r2SCAN meta-GGA gives a (001) film of NiAl (about 10 Å thick (on the ordered crystal's own axes)) a DOS within ~0.2 eV of E<sub>F</sub> of 0.547 states/eV per atom.